Computed values

- CMo3NNb (space group No. 44): SCAN density of states N(E) averaged over approximately EF ± 0.2 eV 0.384 states/eV per atom
- FeB-type hafnium monosilicide: r2SCAN density of states N(E) averaged over approximately EF ± 0.2 eV 0.204 states/eV per atom, relative total energy (Cmcm phase taken as zero) -3.84 meV/atom
- Au3Cu2In (space group No. 187), with the lattice vectors of Au3Ag2In: PBEsol (remark: doubtful) density of states N(E) averaged over approximately EF ± 0.2 eV 0.305 states/eV per atom
- PdAuZn (space group I4mm), +2.25% biaxial strain in the (001) plane: HSE06 density of states N(E) averaged over approximately EF ± 0.2 eV 0.288 states/eV per atom, avg. Fermi velocity vF 10.03 10⁵ m/s, E_strained − E_unstrained 4.503 meV/atom, mean biaxial stress (tension positive) 1.923 GPa
- Al3NiW2 (space group No. 166), -1.5% [0001] uniaxial strain: LDA density of states N(E) averaged over approximately EF ± 0.2 eV 0.403 states/eV per atom
- ErFSe (space group No. 129), with the lattice vectors of ErSF: HSE06 density of states N(E) averaged over approximately EF ± 0.2 eV 1.116 states/eV per atom, spin polarization ratio near the Fermi energy -91.64 %, largest atomic spin magnetic moment 2.781 Bohr magnetons
- WIr3 (space group Pm-3m): r2SCAN density of states N(E) averaged over approximately EF ± 0.2 eV 0.662 states/eV per atom, avg. Fermi velocity vF 4.757 10⁵ m/s
- S3Sr2Y (space group No. 164): PBEsol density of states N(E) averaged over approximately EF ± 0.2 eV 0.236 states/eV per atom, VRH shear modulus G 43.34 GPa, Hill Young's modulus EH 107.2 GPa, single-crystal elastic constant C11 121.2 GPa, single-crystal elastic constant C12 33.30 GPa, single-crystal elastic constant C13 46.82 GPa